| Compound | System | Theory | Net spin on the atom (in its Voronoi cell) [electrons] | Net s spin on the atom (in its PAW sphere) [electrons] | Net d spin on the atom (in its PAW sphere) [electrons] |
|---|---|---|---|---|---|
| alpha-GaN | (Mn(Ga)–Cd(Ga)) defect complex, charge -1, spin 2, about Cs symmetry, nucleus: Cd with 4 N at 2.17 to 2.22 Å, part of the defect, 3.1 Å from the atom with the most spin | HSE06 | 0.001 | 0.002 | -0.002 |